compound & case & method & remark & Bader charge on the kicked Si atom before the kick [e] & average net atomic charge (Bader) per Si atom bonded to it before the recoil is applied [e] \\
\hline
Si(111), with one H on each top Si atom, then modified (H replaced by Br: 7.8 per nm²) & recoil ejection of SiBr from the surface, kick along the outward normal to the group SiBr as a whole, which has 3 Si-Si bonds to the surface and whose Si lies 2.23 Å below the highest atom, 1.15 nm² cell at 0 K & r2SCAN meta-GGA & Bader's method divides the host's own bonds unreliably & 0.67 & 0.01 \\